Simulation summary

Within HSE06 on r2SCAN geometries, an In atom (bonded to 6 O at 2.09 to 2.43 Å) in low-density a-InGaZnO4 (ρ = 5.53 g/cm³) (pristine, quenched model 4) (remark: such values missed their lab check, which had only other elements; a learned potential made the glass) is found to have a quadrupole coupling C_Q of ¹¹⁵In of 234 MHz.